Computed values

We ran HSE06 on r²SCAN geometries on an O atom (bonded to 1 In and 2 Ga; 2.89 Å from the defect) at interstitial H (charge -1; as H on metal; nearest metals Ga at 1.6 Å, Ga at 2.0 Å, Ga at 2.8 Å, Zn at 3.3 Å and In at 3.4 Å) in amorphous InGaZnO4 of low density (4.75 g/cm³) (remark: such values missed their lab check; a learned potential made the glass; usually not the lowest form at this charge) and found that its nuclear quadrupole coupling constant C_Q of ¹⁷O is 5.01 MHz.
When the reaction BCl3(g) + H* → BCl2* + HCl(g) (exchange with a surface group; the two bonds swap partners) at a surface Si atom on (111)-oriented Si surface capped with H atoms (1.15 nm² surface cell) is calculated with transition-state theory on HSE06-D3(BJ)//r²SCAN+rVV10 (remark: not checked against measurements), the lg(k/s⁻¹) for passage over the barrier from the adsorbed state at 800 °C is 5.1 and the lg(k/s⁻¹) for passage over the barrier from the adsorbed state at 1000 °C is 6.3.
We ran harmonic transition-state theory on r²SCAN+rVV10//rev-vdW-DF2 on the conversion of surface-bound Al(CH3)3I and MoI3 into surface-bound Al(CH3)2I and Mo(CH3)I3 on Mo(110) (remark: the same calculation in rev-vdW-DF2 missed its lab check on barriers; an adsorbate has partly split; a pose with a barely broken bond is lower; a bond is so stretched that an adsorbate may be little more than its pieces; close to its periodic image, so may depend on the cell's size; the barrier may be far too high, as the path may not begin at the reactant's lowest pose; only an estimate, as no saddle converged; a reactant or product has no intact minimum) and found that its log10 of the forward rate constant in s⁻¹ at 200 °C, per site at unit coverages is 5.2, its log10 of the forward rate constant in s⁻¹ at 300 °C, per site at unit coverages is 6.4 and its log10 of the forward rate constant in s⁻¹ at 400 °C, per site at unit coverages is 7.3.
We ran r²SCAN+rVV10 on the reaction O-H* + HfCp(NMe2)3 → O-Hf(C5H5)(NMe2)2* + HNMe2 (HfCp(NMe2)3 = (cyclopentadienyl)tris(dimethylamido)hafnium) at a full inhibitor layer of butylamine (bound by BuNH2 + OH* → C4H10N* + H2O; 4.2 per nm²), less one molecule per cell, on amorphous HfO2 film surface with an areal OH density of 6.7/nm² (1.19 nm² surface unit cell) (remark: not checked against measurements; a surface atom is drawn up, over an unknown barrier; one patch of a glass that a learned potential made) and found that its reaction energy with the products still adsorbed, referenced to the separated reactants is -0.07 eV.
We ran HSE06 ΔSCF on r²SCAN+rVV10 geometries on a C atom (in a molecule with no bond to the surface; bonded to 3 H and Si; one of 3 alike) of intact adsorbed SiMe3(NMe2) on am-SiO2 with a surface OH concentration of 4.1 per nm² (surface coverage 0.69 nm⁻²) (remark: its lab check passed, but had no case like this; one small patch, and a learned potential made the glass; the surface is metastable, as it has a lower form) and found that its C 1s core-level binding energy (CLBE, from the surface's pre-adsorption vacuum level, aligned to one measured peak) is 289.45 eV.
When the reaction O-H* + Hf(NO3)4 → O-Hf(NO3)3* + HNO3 on β-Si3N4(0001) with 6.0 OH/nm² and 6.0 NH/nm² (surface cell area 1.50 nm², p = 10 Pa) is calculated with transition-state theory on rev-vdW-DF2//r²SCAN+rVV10 (remark: this method missed its lab check on sticking probabilities; includes a surface proton's move; the slab has a lower form), the log10 of the site-normalized net reaction rate in s⁻¹ at 150 °C, with competing channels neglected is 0.6, the log10 of the site-normalized net reaction rate in s⁻¹ at 250 °C, with competing channels neglected is 1.0, the log10 of the site-normalized net reaction rate in s⁻¹ at 350 °C, with competing channels neglected is 0.3 and the log10 of the site-normalized net reaction rate in s⁻¹ at 450 °C, with competing channels neglected is -0.2.
We ran DFT (LDA) on polar orthorhombic (Pca21) Hf0.5Zr0.5O2 with Lu on 6.25% of the cation sites and compensating vacancies on 1.56% of the O sites ((111) film at -2% biaxial strain, one quasi-random Hf15Zr15Lu2O63 cell, single domain, axis 1 the long one and 3 along the polarization as counted from fluorite) (remark: not checked against measurements) and found that its effective thin-film piezoelectric coefficient d33,f (substrate-clamped, along the surface normal) is -2.66 pm/V.
When AlF3(a) → AlF2(a) + F(a) on the Ir(111) facet is calculated with optB88-vdW//rev-vdW-DF2 (remark: this method puts whole depositions too far uphill), the reaction energy with each species adsorbed separately is 1.08 eV.